We ran TM on Mo2Ru4AgAl in R-3m (-3.6% uniaxial strain along [0001]) and found that its density of states N(E) averaged over approximately E$_{F}$ ± 0.2 eV is 0.311 states/eV per atom, its strain energy per atom is 21.51 meV/atom and its uniaxial normal stress (compression negative) is -13.79 GPa.

When yttrium disilicide in P6/mmm (strained +1.2% in shear between [0001] and [1$\bar{1}$00]) is calculated with vdW-DF-cx, the density of states N(E) averaged over approximately E$_{F}$ ± 0.2 eV is 0.579 states/eV per atom, the mean magnitude of the group velocity on the Fermi surface is 6.952 10⁵ m/s, the strain energy per atom is 0.368 meV/atom and the tangential stress is 0.551 GPa.

When full-Heusler SnRu$_{2}$Hf is calculated with LDA, the density of states N(E) averaged over approximately E$_{F}$ ± 0.2 eV is 0.111 states/eV per atom.

We ran r²SCAN+rVV10 on TaNbCo6 in P4/mmm and found that its density of states N(E) averaged over approximately E$_{F}$ ± 0.2 eV is 0.730 states/eV per atom.

When Ga$_{6}$Zr$_{2}$Sc in P6/mmm is calculated with PBEsol, the density of states N(E) averaged over approximately E$_{F}$ ± 0.2 eV is 0.379 states/eV per atom, the Voigt–Reuss–Hill shear modulus is 61.32 GPa, the aggregate Young's modulus Y (VRH) is 154.2 GPa, the elastic modulus C$_{11}$ is 220.0 GPa, the elastic modulus C$_{12}$ is 73.79 GPa and the elastic modulus C$_{13}$ is 80.74 GPa.

When AlAg$_{2}$Ca$_{3}$ in Cmmm is calculated with WC, the density of states N(E) averaged over approximately E$_{F}$ ± 0.2 eV is 0.590 states/eV per atom.

We ran HSE12 on GaCuMgSr in R3m and found that its density of states N(E) averaged over approximately E$_{F}$ ± 0.2 eV is 0.497 states/eV per atom.

We ran HSEsol+SOC on CoFeMn$_{2}$Ba$_{2}$P$_{4}$ in C222 (P = 9 GPa) and found that its density of states N(E) averaged over approximately E$_{F}$ ± 0.2 eV is 0.366 states/eV per atom.

We ran vdW-DF3-opt1 on HfAgGa2 in P4/mmm (on the lattice of NbAgGa2) and found that its density of states N(E) averaged over approximately E$_{F}$ ± 0.2 eV is 0.315 states/eV per atom.

When AlHf$_{4}$PC$_{2}$ in P$\bar{6}$m2 is calculated with r²SCAN+SOC, the density of states N(E) averaged over approximately E$_{F}$ ± 0.2 eV is 0.360 states/eV per atom.

We ran HSE06 on RuLaSi$_{3}$ in I4mm and found that its density of states N(E) averaged over approximately E$_{F}$ ± 0.2 eV is 0.293 states/eV per atom.

We ran TASK on TiBC in P6$_{3}$/mmc and found that its density of states N(E) averaged over approximately E$_{F}$ ± 0.2 eV is 0.463 states/eV per atom.

When NiNa$_{2}$O$_{2}$ in R$\bar{3}$m (keeping the Ag$_{2}$NiO$_{2}$ lattice) is calculated with HSE06 (remark: doubtful: it relaxed to a cell whose proportions differ from the given one's by over 8%), the density of states N(E) averaged over approximately E$_{F}$ ± 0.2 eV is 0.311 states/eV per atom, the degree of spin polarisation around E$_{F}$ is 74.06 % and the maximum atom-resolved spin moment is 1.502 μ_B.

We ran HSE06 on PtSrP$_{2}$ in P2/m (keeping the SrPtAs$_{2}$ lattice) and found that its density of states N(E) averaged over approximately E$_{F}$ ± 0.2 eV is 0.052 states/eV per atom.

When In$_{3}$Te$_{4}$ in R$\bar{3}$m (uniaxially strained by +1.5% along [1$\bar{1}$00], zero transverse strain) is calculated with r²SCAN+D3(BJ)-ATM+SOC, the density of states N(E) averaged over approximately E$_{F}$ ± 0.2 eV is 0.205 states/eV per atom.

We ran WC on PdPtGeSi in Pmn2$_{1}$ and found that its density of states N(E) averaged over approximately E$_{F}$ ± 0.2 eV is 0.266 states/eV per atom.

We ran r²SCAN on rutile-type tantalum dioxide and found that its density of states N(E) averaged over approximately E$_{F}$ ± 0.2 eV is 0.376 states/eV per atom.

When CaHfSb in P4/nmm is calculated with optB88-vdW, the density of states N(E) averaged over approximately E$_{F}$ ± 0.2 eV is 0.362 states/eV per atom.

We ran AM05 on InPSnS in R3m and found that its density of states N(E) averaged over approximately E$_{F}$ ± 0.2 eV is 0.175 states/eV per atom and its mean magnitude of the group velocity on the Fermi surface is 4.996 10⁵ m/s.

We ran rVV10 on CuPd$_{2}$Sc in P4/mmm and found that its density of states N(E) averaged over approximately E$_{F}$ ± 0.2 eV is 0.403 states/eV per atom and its mean magnitude of the group velocity on the Fermi surface is 2.549 10⁵ m/s.

We ran r²SCAN on dicopper tin trisulfide in Imm2 ((001)-plane biaxial strain: -1%) and found that its density of states N(E) averaged over approximately E$_{F}$ ± 0.2 eV is 0.038 states/eV per atom, its strain energy per atom is 1.050 meV/atom and its average in-plane normal stress (+ tensile, − compressive) is -0.852 GPa.

When InCrHf$_{2}$ in P4/mmm (uniaxially strained by +2.4% along [100]) is calculated with HSE06, the density of states N(E) averaged over approximately E$_{F}$ ± 0.2 eV is 0.365 states/eV per atom, the mean magnitude of the group velocity on the Fermi surface is 4.605 10⁵ m/s, the strain energy per atom is 5.887 meV/atom and the uniaxial normal stress (compression negative) is 3.974 GPa.

When NbFeF$_{6}$ in Fm$\bar{3}$m (+1% biaxial strain parallel to (001), zero out-of-plane strain) is calculated with LDA, the density of states N(E) averaged over approximately E$_{F}$ ± 0.2 eV is 0.568 states/eV per atom, the degree of spin polarisation around E$_{F}$ is -99.99 %, the maximum atom-resolved spin moment is 3.534 μ_B, the strain energy per atom is 2.611 meV/atom and the average in-plane normal stress (+ tensile, − compressive) is 2.679 GPa.

When AlIn$_{3}$N$_{3}$As in Cm is calculated with PBEsol, the density of states N(E) averaged over approximately E$_{F}$ ± 0.2 eV is 0.120 states/eV per atom.